Simulation summary

[Boltzmann equation in the hybrid HSE06] Sr(N₃)₂ (strontium azide) (space group No. 70): mean relative phonon linewidth at room temperature (HSE06) = 8.5 %
[HSE06] SiS (space group Pnma): computed Eg^dir = 1.39 eV
[r²SCAN] Pd₃Se₂ (space group No. 155): average interband ε2 from 800 to 2500 nm = 38.7, average 700–1350 nm optical absorption per particle volume for a small spherical nanoparticle in water = 5.1 μm² per μm³, average 400–700 nm optical absorption per particle volume for a small spherical nanoparticle in water = 26.2 μm² per μm³
[r²SCAN] SmScSi (space group No. 139) (remark: 4f moments left out): highest magnetic moment on any atom = 0.24 μ_B, saturation magnetization = 0.16 T, absolute value of the spin polarization at EF = 42 %, energy by which FM order is favored over the best competing order = 13 meV per magnetic atom
[r²SCANh] Ba₂Cu₂O₃ (space group No. 12): high-frequency relative permittivity = 3.92, min ω_opt(Γ) = 55 1/cm, frequency of the highest optical mode at the Γ point (LO–TO splitting included) = 811 1/cm
[HSE06] Cs₂K₂Cd₃O₅ (space group No. 2): computed Eg^dir = 2.56 eV, density ρ = 5.11 g/cm^3, E_hull (compound itself excluded from the hull) = -13 meV atom⁻¹
[the Boltzmann equation for a metal (r²SCAN, scaled by Ziman's formula, with PBEsol's spin-orbit correction)] TaNbMo (space group No. 42): resistivity due to phonon scattering at 77 K, calculated with Ziman's formula = 1.49 μΩ cm
[HSE06] Ca2LaFe2GaO8 (space group Pm): computed Eg^dir = 3.57 eV, computed band gap with SOC = 3.48 eV
[r²SCAN] SmMn6Sn6 (space group P6/mmm): bulk modulus B = 63 GPa
[r²SCAN] Sr3Sc4O9 (space group R3): r2SCAN high-frequency relative permittivity = 4.01
[PBEsol] Zr₂Zn₃Al (space group No. 166) (remark: the magnetic order is undecided): highest magnetic moment on any atom = 0.18 μ_B, saturation magnetization = 0.07 T, absolute value of the spin polarization at EF = 27 %, energy by which FM order is favored over the best competing order = 4 meV per magnetic atom
[the Boltzmann equation for a metal (r²SCAN, scaled by Ziman's formula, with PBEsol's spin-orbit correction)] ZrReSi (space group P-62m), spin-orbit: if heavy: electrical resistivity due to phonon scattering at 77 K in the Ziman approximation, using r2SCAN with any correction for spin-orbit interaction = 6.61 μΩ cm